vanadium in Im-3m, uniaxial strain ∥ [111]: +2.25%, transverse dimensions constant | EV93 | density of states N(E) averaged over approximately EF ± 0.2 eV: 1.811 states/eV per atom | avg. Fermi velocity vF: 3.817 10⁵ m/s
NiPtBi₃ in P2₁/m, under uniaxial strain of +0.75% in the [001] direction | DFT (LDA) | density of states N(E) averaged over approximately EF ± 0.2 eV: 0.502 states/eV per atom